DFT results

nitrosyl fluoride [P212121, orthorhombic]
functional: DD-r2SCANH
calculated lowest direct band-gap energy E_dir: 7.065 eV

Co1 Fe5 [Cmmm, orthorhombic]
functional: PBEsol
heat of formation: 0.0 eV atom⁻¹

Al6N5P [P31m], +2.4% biaxial strain in the (0001) plane, other dimensions held
functional: LAK
energy relative to the unstrained structure: 18.11 meV/atom
avg. in-plane stress (+ = tension): 9.830 GPa

rocksalt lead monoselenide, applied [001]–[110] shear of +1.8%
functional: LDA
remark: without LO-TO splitting
highest phonon wavenumber at q = 0 (without LO–TO splitting): 46 cm-1
experiment: unstrained PbSe (Fm-3m): zone-centre TO phonon 44 cm⁻¹ (300 K)